* LaOAt (P4/nmm), two-dimensional crystal, 1 ML: HSE06+D3 electron affinity 2.19 eV
* Hf4O (R-3): r²SCAN lattice constant a 5.565 Å, lattice constant c 30.55 Å